crystal; symmetry; system; functional; remark; result; expt.
orthorhombic TiTaGe₂Si₂; No. 22; -; PET-MAD-S 1.6 (machine-learned potential); -; volume 15.0 Å3/atom; -
cubic EuF₂; No. 225; -; DFT-PBEsol; -; maximum spin magnetic moment on a single atom 6.662 μB; -
In2HfSiO7; Cm; -; DFT-PBE; -; "average bond length from Hf to its 5 closest atoms 2.024 angstrom; average bond length from Si to its 5 closest atoms 1.905 angstrom"; -
TeSe5; C2; (100) surface, 21.0 Å film; PBE0@PBE; -; calculated lowest direct band-gap energy E_dir 1.597 eV; -
trigonal Sc₂Ge₂S₅; No. 164; -; rev-vdW-DF2; -; heat of formation -1.26 eV per atom; -
InB2P3; Imm2; (100) surface, 6.8 Å film; DFT (LDA); doubtful: it includes the strain energy of another functional's geometry; specific surface energy 1.11 J/m2; -
TiPtSe₃Te; -; As(Te) in a sheet, 25% As; DFT-PBE; doubtful; work function φ 4.68 eV; -
monoclinic SrTiO₃; No. 8; vanadium on the Ti site, under +0.75% of biaxial strain in the (11-20) plane, 25% V; DFT-PBE; doubtful; maximum spin magnetic moment on a single atom 0.822 μB; -
NbPSe; Immm; -; PET-OMat-S (machine-learned potential); -; heat of formation -0.73 eV per atom; -
AlSb(110); -; 13.2 Å film; DFT-PBE; -; ionisation energy 4.82 eV; ionisation energy = 5.22 eV (single crystal, (110) face, 2e+17 carriers per cm³, 300 K, p-type, photoemission threshold)
trigonal ordered CdSe₀.₅Te₀.₅; No. 156; Bi(Te), 1 in 9; DFT-PBE; -; "cell parameter a 4.521 angstrom; lattice parameter c 7.506 angstrom; avg. dopant–NN distance (4 neighbors) 2.880 angstrom; relative change in mean atomic volume 0.389 %"; -
rhombohedral HfTaC₂(112̄0); No. 166; 8.0 Å film; DFT-PBE; -; N(E) within ~0.2 eV of E_F 0.283 states/eV per atom; -